Computed values

Ni$_{3}$Co (R$\bar{3}$m, No. 166) / DFT-LDA (remark: doubtful: it includes the strain energy of another functional's geometry) / formation energy per atom: 0.02 eV per atom